Calculated properties

Compound & Symmetry & Case & Functional & Calculated band-gap energy [eV] \\
\hline
NbO4Ti & No. 51 & -0.75% uniaxial deformation along [010] & SCAN & 0.00 \\
Ge2Si & No. 44 & pressure: 4 GPa & DFT-HSE06 & 1.02 \\